First-principles data

With PET-OMat-S (machine-learned potential), we obtain for the (001) surface of V-Rh compound VRh (space group P2/m, No. 10) (19.5 Å film) a surface energy of 2.19 J/m2. Calculations on the (010) surface of MnCoAlB<sub>2</sub> (manganese cobalt aluminum boride) (space group Amm2, No. 38) (7.2 Å film) with GGA-PBEsol yield a work function φ of 4.88 eV. With PBEsol+DMFT, we obtain for Ti substituting for Mn in Ge2MnSe4 (space group R-3m) (1 in 4) a largest persistent d-electron local moment in the paramagnet of 3.920 Bohr magnetons and a largest instantaneous d-shell magnetic moment of 4.042 Bohr magnetons. Calculations on CdSbSe<sub>2</sub>I (space group C2/m, No. 12) with HSE yield a formation energy of -0.51 eV/atom. With HSE12, we obtain for the (110) surface of Sc<sub>3</sub>Te<sub>4</sub> (scandium telluride) (space group C2/m, No. 12) (3.9 Å film) a computed E<sub>g</sub> of 0.00 eV. Calculations on NaLi<sub>2</sub>WO<sub>3</sub>F<sub>3</sub> (space group R3, No. 146) with PET-MAD-S 1.6 (machine-learned potential) yield a compression modulus of 57 GPa. With r²SCAN, we obtain for ordered HfZr<sub>0.5</sub>Ti<sub>0.5</sub>N (010) (space group Amm2, No. 38) (7.5 Å film) an average DOS within approximately ±0.2 eV of the Fermi level of 0.736 states/eV per atom. Calculations on AgZn2BO4 (space group I-42m) with GGA-PBEsol yield a Debye temperature (elastic) of 413.5 K. With PET-OMAD-S (machine-learned potential), we obtain for the (100) surface of Pd-Au-In compound PdAu<sub>2</sub>In (space group I-4m2, No. 119) (8.2 Å film) a surface energy of 1.17 J/m2. Calculations on the (11-20) surface of BaYZn<sub>2</sub>Ge<sub>2</sub> (barium yttrium zinc germanide) (space group P-3m1, No. 164) (8.5 Å film) with r2SCAN+SOC yield an average DOS within approximately ±0.2 eV of the Fermi level of 0.666 states/eV per atom. Calculations on a Ta atom occupying an Y lattice site (12-fold site) in Y-Ru-Ir compound Y<sub>4</sub>RuIr (space group C2/c, No. 15) (1 in 16) with optB88-vdW yield an average DOS within approximately ±0.4 eV of the Fermi level of 0.853 states/eV per atom. Calculations on neutral Si on the Sn site (next to 4 Si) in Sn<sub>2</sub>Ge<sub>3</sub>Si<sub>7</sub> (space group Pm, No. 6) (24-atom cell, from the pure elements) with r²SCAN yield a defect formation enthalpy ΔH<sub>f</sub> of -0.31 eV. With LDA, we obtain for a neutral Zr vacancy (8-fold site) in Zr<sub>10</sub>Ga<sub>3</sub>Sb<sub>3</sub> (zirconium gallium antimonide) (space group P-62m, No. 189) (32-atom cell, from the pure elements) (remark: doubtful: it includes the strain energy of another functional's geometry) a defect formation enthalpy ΔH<sub>f</sub> of 2.66 eV. With r²SCAN, we obtain for Cd substituting for Hg (site 2 of 2) in Hg2Zn3Se4Te (space group Cm) (1 in 6) an energy of substitution of -1.03 eV. Calculations on the (010) surface of HfZr2TiN2 (space group Amm2) (11.4 Å film) with GGA-PBEsol yield an average DOS within approximately ±0.2 eV of the Fermi level of 0.819 states/eV per atom. Calculations on HgZn<sub>2</sub>SSe<sub>2</sub> (010) (space group Imm2, No. 44) (4.0 Å film) with HSE yield a computed minimum direct band gap of 2.461 eV. Calculations on SiO<sub>2</sub> (silica) (space group P1, No. 1) with TPSSh yield a computed largest gap near E<sub>F</sub> of 7.098 eV and a computed gap between the highest occupied and lowest unoccupied levels of 7.098 eV. When SiO2 (phase not stated) is measured, the band gap is 9.0 eV (300 K). Calculations on RhCo6Pt (space group P4/mmm) with GGA-PBEsol yield an average DOS within approximately ±0.4 eV of the Fermi level of 1.303 states/eV per atom, a spin polarisation in the vicinity of the Fermi level of -40.94 % and a maximum local spin moment of 1.688 Bohr magnetons. With r2SCAN+rVV10, we obtain for neutral Mo on the Te site (site 1 of 3) in ordered MoS<sub>0.25</sub>SeTe<sub>0.75</sub> (space group Cm, No. 8) (24-atom cell) an average outward breathing displacement of the defect's nearest neighbours of -0.008 Å and a maximum host-atom displacement of 0.065 Å. Calculations on Ga substituting for Mg (site 1 of 4) in Mg9In2Al (space group P4/mmm) (1 in 36) with HSE yield an average DOS within approximately ±0.4 eV of the Fermi level of 0.352 states/eV per atom. With HISS, we obtain for ordered PdTeSe<sub>0.5</sub>S<sub>0.5</sub> (space group P3m1, No. 156) an average DOS within approximately ±0.2 eV of the Fermi level of 0.271 states/eV per atom. Calculations on an As atom occupying a Se lattice site (site 6 of 7) in ordered HfSe<sub>1.75</sub>Te<sub>0.25</sub> (space group P3m1, No. 156) (1 in 21) with HSE06+D3(BJ) yield an average DOS within approximately ±0.4 eV of the Fermi level of 0.119 states/eV per atom. Calculations on neutral Sb on the P site in Sc<sub>4</sub>C<sub>2</sub>SbP (space group P-6m2, No. 187) (32-atom cell) with GGA-PBEsol yield an average DOS within approximately ±0.4 eV of the Fermi level of 0.284 states/eV per atom. With LDA, we obtain for Br substituting for Se in Hf2TiS4Se2 (space group P-3m1) (1 in 8) a computed gap between the highest occupied and lowest unoccupied levels of 0.000 eV.